First-principles data

- Fe₅Pt₂ in I4/mmm, tetragonal: DFT-r2SCAN shear modulus 53 GPa, Young's modulus 146 GPa
- CuReO₄ in Pnma, orthorhombic: r2SCAN+U+rVV10 shear modulus 15 GPa, Young's modulus 40 GPa